Computed values

compound  space group  case  method  remark  Bader charge of the F atom in charge state +1 [e]
MgZnO₂  Pmc2₁  Fᵢ center, an ordered alloy  r2SCAN  the guest may have taken a host atom's site  -0.88